According to r2SCAN, hexagonal ScPt2Ga (P63/mmc) has a magnetic moment of 0.0 μB/atom.
At the r2SCAN level, KCa4(BO3)3 (Amm2) shows a magnetic moment of 0.0 μB/atom.
According to r2SCAN, orthorhombic Th2ReTc2Al (Cmcm) has a magnetic moment of 0.0 μB/atom.
According to r2SCAN, PbP2O7 (P212121) has a magnetic moment of 0.0 μB/atom.
At the r2SCAN level, orthorhombic Rh2Sb (Pnma) shows a magnetic moment of 0.0 μB/atom.
At the vdW-DF3-opt2 level, orthorhombic KNaAu2Te2 (Ibam) shows a magnetic moment of 0.0 μB/atom.
At the PBEsol level, orthorhombic phosphorus oxynitride (Ima2) shows a magnetic moment of 0.0 μB/atom.
According to r2SCAN, rhombohedral Dy2AuAl6Si4 (R-3m) (remark: 4f moments left out) has a magnetic moment of 0.0 μB/atom.
According to PBEsol, cubic PdAlSi (F-43m) has a magnetic moment of 0.0 μB/atom.
At the PBE level, BaSn4SbSe4 (R-3m) shows a magnetic moment of 0.0 μB/atom.
At the PBEsol level, orthorhombic Na2MgSiS4 (Pmn21) shows a magnetic moment of 0.0 μB/atom.
At the r2SCAN level, cubic K3HTe (Pm-3m) shows a magnetic moment of 0.0 μB/atom.